DFT results

PBEsol gives the band of the Si-O stretch of OH bonded to Si (mixed with the motion of the slab's own bonds; one mode per cell) at the reacting site after the step O-H* + O-SiCl3* → (O)2SiCl2* + HCl (earlier: SiCl4 binds at O-H and loses Cl as HCl) on amorphous SiO2 with 4.1 OH per nm² (1.5 nm² cell) (remark: one small patch, and a learned potential made the glass; the product may have lower forms) an average length of the bonds undergoing the stretching vibration of 1.608 Å.
r2SCAN+rVV10 gives the band of the antisymmetric C-H stretch of CH3 bonded to C (2 modes per cell) at the reacting site after the step N-H* + Si(nPr)(OMe)3 → N-Si(nPr)(OMe)2* + MeOH on β-Si3N4(0001) surface terminated with 6.0 NH2 and 6.0 NH per nm² (lateral cell size 1.5 nm²) (remark: the product may have lower forms) an average length of the bonds undergoing the stretching vibration of 1.095 Å and a k_∥ (Cartesian, interatomic, along the bond) of 29.4 eV/Å².
r2SCAN+rVV10 predicts that the band of the antisymmetric Ga-N stretch of NH bonded to three Ga (11 modes per cell) on GaN(10-10), with one F on each top Ga and one H on each top N (lateral cell size 1.0 nm²) has an average length of the bonds undergoing the stretching vibration of 1.942 Å and a k_∥ (Cartesian, interatomic, along the bond) of 9.1 eV/Å².
r2SCAN+rVV10 predicts that the band of the Mo-F stretch of F bonded to Mo (the higher in wavenumber of 2 such; one mode per cell) at the reacting site before the step O-H* + O-MoF5* → (O)2MoF4* + HF (earlier: MoF6 binds at O-H and loses F as HF) on hydroxylated α-Al2O3(0001), with 15.3 bridging OH per nm² (1.4 nm² cell) has an average length of the bonds undergoing the stretching vibration of 1.870 Å, a k_∥ (Cartesian, interatomic, along the bond) of 20.5 eV/Å² and a fraction of the band's vibrational character from the assigned motion of 76 %.
rev-vdW-DF2 gives the band of the Mo-O stretch of O bonded to C and three Mo (mixed with the skeletal bend at Mo bonded to 10 Mo and O; the lower in wavenumber of 2 such; one mode per cell) at the reacting site before the step OMe* → H2C=O* + H* (earlier: OMe is adsorbed alone) on clean (110) surface of molybdenum (lateral cell size 1.1 nm²) an average length of the bonds undergoing the stretching vibration of 2.216 Å.
r2SCAN+rVV10 predicts that the band of the O-H stretch of OH bonded to Hf and In (one mode per cell) at the reacting site after the step O-HfCl3* + H2O → O-HfCl2(OH)* + HCl (earlier: HfCl4 binds at O-H and loses Cl as HCl) on a-InGaZnO4 (6.9 OH/nm²) (lateral cell size 1.2 nm²) (remark: one small patch, and a learned potential made the glass; other bonds also changed, which the equation doesn't show; the product may have lower forms) has an average length of the bonds undergoing the stretching vibration of 0.965 Å and a k_∥ (Cartesian, interatomic, along the bond) of 48.5 eV/Å².
rev-vdW-DF2 gives the band of the symmetric C-H stretch of CH3 bonded to Mg and Si (one mode per cell) at the reacting site after the step SiMe3(NMe2) → SiMe3* + NMe2* on uncovered MgO(100) (lateral cell size 1.4 nm²) (remark: the product may have lower forms) an average length of the bonds undergoing the stretching vibration of 1.105 Å.
r2SCAN+rVV10 gives the band of the C-C stretch of CH bonded to two C and Ru (mixed with the bend of CH bonded to two C and Ru; the 2nd highest in wavenumber of 5 such; 2 modes per cell) at the reacting site after the step RuCp2 → Ru(C5H5)* + C5H5* on clean (0001) surface of ruthenium (lateral cell size 1.0 nm²) (remark: the product may have lower forms) an average length of the bonds undergoing the stretching vibration of 1.455 Å, a k_∥ (Cartesian, interatomic, along the bond) of 22.9 eV/Å² and a fraction of the band's vibrational character from the assigned motion of 61 %.
rev-vdW-DF2 predicts that the band of the symmetric N-H stretch of hydrogen-bonded NH2 bonded to Al and Hf (one mode per cell) at the reacting site after the step N-H* + N-Hf(NH2)3* → (N)2Hf(NH2)2* + NH3 (earlier: HfCl4 binds at N-H and loses Cl as HCl, then NH3 replaces the grafted group's Cl with NH2, releasing HCl (three times)) on AlN(10-10) slab with a single H adsorbed on every top-layer N and a single NH2 on every top-layer Al (lateral cell size 0.9 nm²) (remark: the product may have lower forms) has an average length of the bonds undergoing the stretching vibration of 1.035 Å.
PBEsol predicts that the band of the Hf-F stretch of F bonded to Hf and Mo (mixed with the skeletal bend at Mo bonded to five F and two O; Hf-O stretch of OH bonded to two Hf; the lower in wavenumber of 2 such; one mode per cell) at the reacting site before the step O-MoF5* + H2O → O-MoF4(OH)* + HF (earlier: MoF6 binds at O-H and loses F as HF) on hydroxylated monoclinic HfO2(-111), with 2.3 terminal OH and 2.3 bridging OH per nm² (1.3 nm² cell) (remark: other bonds also changed, which the equation doesn't show) has an average length of the bonds undergoing the stretching vibration of 2.177 Å.
PBEsol gives the band of the Si-H stretch of SiH bonded to two Cl and Si (one mode per cell) at the reacting site after the step SiH2Cl2(g) → SiHCl2* + H* (at an adatom and the nearest rest atom (bare Si and bare Si)) on clean Si(111)(2×2) with adatoms (lateral cell size 1.5 nm²) (remark: the product may have lower forms) an average length of the bonds undergoing the stretching vibration of 1.495 Å.
rev-vdW-DF2 predicts that the band of the symmetric S-H stretch of hydrogen-bonded SH2 bonded to Zn (one mode per cell) at the reacting site after the step S-H* + MoO2Cl2 → S-MoO2Cl* + HCl on H2S-covered zinc-blende ZnS(110) (one molecule per topmost Zn, degree of dissociation into SH and H equal to 1/3) (lateral cell size 1.2 nm²) (remark: the product may have lower forms) has an average length of the bonds undergoing the stretching vibration of 1.384 Å.
rev-vdW-DF2 predicts that the band of the Mo-O stretch of O bonded to Ir and Mo (one mode per cell) at the reacting site after the step MoO2Cl2 → MoOCl2* + O* on clean (111) surface of iridium (lateral cell size 1.0 nm²) (remark: the product may have lower forms) has an average length of the bonds undergoing the stretching vibration of 1.752 Å.